Computed values

Task: estimate the r2SCAN0 result for orthorhombic KCN (No. 59) (remark: in the model cell's axes, which needn't be the real crystal's).
Answer: C<sub>11</sub> 28.1 GPa, C<sub>12</sub> 3.9 GPa, C<sub>13</sub> 20.2 GPa, C<sub>33</sub> 40.1 GPa, C<sub>44</sub> 3.1 GPa and C<sub>66</sub> 4.8 GPa